Simulation summary

| Crystal | Space group | System | Functional | Remark | Calculated band gap [eV] |
|---|---|---|---|---|---|
| MnRhTe | - | (110) surface slab, roughly 11 angstroms thick, using the ordered phase's crystallographic axes | HSE06 | - | 0.0 |
| Ag3Ga2 | R-3 | (10-11) surface, 12.0 Å film | HISS | - | 0.0 |
| Pb₂SnS₂Se | P3̄m1, #164 | - | HSE06 | - | 0.4 |
| BaRuPtO6 | P312 | (11-20) surface, 7.9 Å film | r2SCAN | doubtful | 0.4 |
| Ca₂In₃ | Fdd2, #43 | (100) face, 10.8 Å thin film | HSE06 | - | 0.0 |
| La₂Sc₃ | R3̄m, #166 | (112̄0) face, 5.1 Å thin film | HSEsol | - | 0.0 |
| Hf₃RhCu₂ | - | (110) surface slab, approx. thickness: 9 Å, orientation: {110} (parent cubic basis), substitution: Ni for outermost Cu | r2SCAN | - | 0.0 |
| Ti2VCN2 | I4/mmm | (110) surface, 8.3 Å film | HISS | - | 0.0 |
| SrNiCu2 | R-3m | - | PBEsol | - | 0.0 |
| Y₂FeCo₃ | P6₃/mmc, #194 | (101̄0) face, 13.2 Å thin film | PBEsol | - | 0.0 |
| RhIn₂ | Fm3̄m, #225 | (111) face, 14.5 Å thin film | HISS | - | 0.0 |
| Hf2GaC | R-3m | (11-20) surface, 4.9 Å film | r2SCAN | - | 0.0 |
| MnFe | P3̄m1, #164 | - | HSE06 | - | 0.0 |
| Pd8GaGe2 | Immm | (001) surface, 17.4 Å film | MS1 | - | 0.0 |
| Pb3Sn2SeTe4 | Imm2 | (100) surface, 4.5 Å film | r2SCAN | - | 1.1 |
| TiTe₃ | P2₁/m, #11 | - | rev-vdW-DF2 | - | 0.0 |